Simulation summary

GGA-PBE gives Bi incorporated on the Se sublattice (Bi_Se) (next to 1 Sn and 2 Ti) in a sheet of SnTiSe4 (Bi doping level: 4.17%) a density of electronic states g(E) within roughly 0.4 eV on either side of the Fermi level of 0.272 states/eV per atom.

GGA-PBEsol predicts that the (001) surface of strontianite (SrCO3) (space group Pnma) (8.4 Å slab) has an ionisation energy of 4.46 eV.

HSEsol predicts that the (11-20) surface of NaAuTe (space group P63/mmc) (7.1 Å film) has a calculated smallest valence-to-conduction band gap at the same k-point of 2.235 eV.

RPBE+D3 gives monoclinic Bi3AsSb4Se6Te6 (space group Pm) (remark: doubtful: it includes the strain energy of another functional's geometry) a mixing enthalpy with respect to Cm Bi2Sb2Se3Te3 and Cm As2Sb2Se3Te3 of 9.203 meV per atom.

GGA-PBEsol predicts that Pb incorporated on the Sc sublattice (Pb_Sc) (site 2 of 2) in tetragonal AlGaSc2N4 (space group I-4) (Pb doping level: 25%) has an a-axis lattice constant of 4.768 angstrom, a c of 9.152 angstrom, a mean dopant–neighbour distance over the 4 closest atoms of 2.298 angstrom and a lattice volume change on a per-atom basis of 3.923 %.

GGA-PBE predicts that the (100) surface of orthorhombic TiNiSi (space group Pnma) (12.3 Å film) has a work function φ of 4.69 eV.

PBE+D3(BJ) gives a neutral O vacancy (V_O) in tetragonal CuNaO (space group I4/mmm) (36-atom supercell, referenced to the pure elements) (remark: doubtful: it includes the strain energy of another functional's geometry) an energy of formation of 4.05 eV.

GGA-PBEsol gives the (100) tetragonal AuCeSb2 surface (space group P4/nmm) (4.4 Å slab) a mean NN distance of 2.828 angstrom, a slab thickness d between the centres of the outermost atoms of 2.863 angstrom and a shortest interatomic contact of 2.698 angstrom.

r²SCAN gives monoclinic ZnMg3Cd4Se3Te5 (space group Pm) a ρ of 4.879 g/cc, a mean NN distance of 2.659 angstrom, an a-axis lattice constant of 7.690 angstrom, a unit cell dimension b of 4.457 angstrom, a c of 14.75 angstrom and an angle between the a and c axes of the conventional cell of 99.97 °.

r2SCAN+rVV10 predicts that Cl incorporated on the F sublattice (Cl_F) in rhombohedral Mn2NF (space group R-3m) (1-in-7 replacement) (remark: not the ground state) has a density of electronic states g(E) within roughly 0.4 eV on either side of the Fermi level of 0.361 states/eV per atom, a spin polarisation near the Fermi level of -3.57 %, a net μ_spin per cell of 65.43 μB and a highest spin magnetic moment among all atomic sites of 4.022 μB.

r²SCAN predicts that cubic SrF2 (space group Fm-3m) has a calculated smallest valence-to-conduction band gap at the same k-point of 7.703 eV.

rSCAN gives S incorporated on the P sublattice (S_P) (site 2 of 3) in monoclinic Ga5InP3As3 (space group Cm) (S doping level: 16.7%) a calculated maximum gap around the Fermi energy of 1.091 eV and a calculated energy gap between occupied and unoccupied states of 0.000 eV.